When a (100)-oriented surface of HgSnTe4Tl2 (I-42m) (12.6-Å-thick slab) is calculated with r2SCAN, the surface energy per unit area is 0.18 J/m².
We ran PBEsol on a (110)-oriented surface of Cu4PdY5 (P4/mmm) (4.9-Å-thick slab) and found that its calculated band-gap energy is 0.00 eV.
We ran r2SCAN on a zinc-for-lithium substitution in Li3O12SrTa4 (Im-3) (1 of 6 replaced) and found that its substitution energy is 3.42 eV.
We ran PBEsol on a (110)-oriented surface of Hf2N3Sc2 (C2/m) (9.1-Å-thick slab) and found that its surface energy per unit area is 2.58 J/m².
When a selenium-for-oxygen substitution (5-fold site) in O5Ti4 (I4/m) (1 of 20 replaced) is calculated with HSE03, the D(E) averaged from about 0.4 eV below to about 0.4 eV above EF is 0.260 states/eV per atom.
We ran PBEsol on CNbTa3 (C2/m) and found that its bulk modulus B is 223 GPa.
When a (100)-oriented surface of CoRh2Se6 (C2/m) (9.1-Å-thick slab) is calculated with PBEsol, the work function φ is 4.97 eV.
We ran rMS-RPBEl on the (111) surface of vacancy-ordered double perovskite Cs2HfBr6 (Fm-3m) (18.7 Å film) and found that its electron affinity (EA) is 2.62 eV.
We ran HSE06 on Mo5Sc (Cmmm) and found that its D(E) averaged from about 0.2 eV below to about 0.2 eV above EF is 0.429 states/eV per atom.
When neutral hydrogen in an interstitial position in I6MnSbTl (P312) (27-atom host supercell, chemical potentials taken from the elemental phases) is calculated with HSE06 (remark: doubtful: it includes the strain energy of another functional's geometry), the formation energy E_f is 1.62 eV.
When a (010)-oriented surface of Ag4CuIn (Amm2) (5.9-Å-thick slab) is calculated with r2SCAN, the average nearest-neighbor distance is 2.660 Å, the film thickness t from the outermost nuclear positions is 4.687 Å and the minimum distance between any two atoms is 2.430 Å.
When CrRh (Cmmm) is calculated with HSE06, the calculated band-gap energy is 0.00 eV.
We ran HSE06 on SrIrIn2 (Cmcm) and found that its D(E) averaged from about 0.2 eV below to about 0.2 eV above EF is 0.418 states/eV per atom.
When AsNaO5Te (P-1) is calculated with r2SCAN, the median of the optical transition energies is 8.134 eV.
When Co2V2O7 (C2/m) is calculated with HSE06, the calculated band-gap energy is 2.73 eV.
When a (111)-oriented surface of SrTl3 (Pm-3m) (8.4-Å-thick slab) is calculated with HSE06, the calculated band-gap energy is 0.00 eV.
We ran HSE06 on a (010)-oriented surface of Pb5SSe2Te2 (C2/m) (4.4-Å-thick slab) and found that its ionization potential (IP) is 5.01 eV.
We ran HSE03 on a (110)-oriented surface of F8NiY2 (C2/m) (16.5-Å-thick slab) and found that its net magnetization is 0.18 μ_B/atom.
We ran PBEsol on a (11-20)-oriented surface of Mo2NiRu3 (P3m1) (6.8-Å-thick slab) and found that its work function φ is 4.33 eV.
When a (001)-oriented surface of AuHfNTi (Cmcm) (8.6-Å-thick slab) is calculated with r2SCAN, the calculated band-gap energy is 0.00 eV.
When a tin-for-indium substitution in InIr2Nb2 (P4/mbm) (1 of 6 replaced) is calculated with HSE06, the substitution energy is 0.14 eV.
We ran optPBE-vdW on a lutetium-for-scandium substitution in AlAuLiSc (F-43m) (1 of 8 replaced) and found that its substitution energy is 0.25 eV.
When NbO5Ta (C2) is calculated with r2SCAN, the calculated largest gap near EF is 3.273 eV and the calculated energy of the lowest unoccupied state relative to the highest occupied state is 3.273 eV.
We ran PET-OMAD-S (machine-learned potential) on a neutral gold-on-zirconium antisite (11-fold site) in AuBi2Zr6 (P31m) (27-atom host supercell, chemical potentials taken from the elemental phases) and found that its formation energy E_f is 1.13 eV.